BLYP gives monoclinic CdSn5Te6 [C2/m, no. 12] an average volume per atom of 35.4 A^3/atom.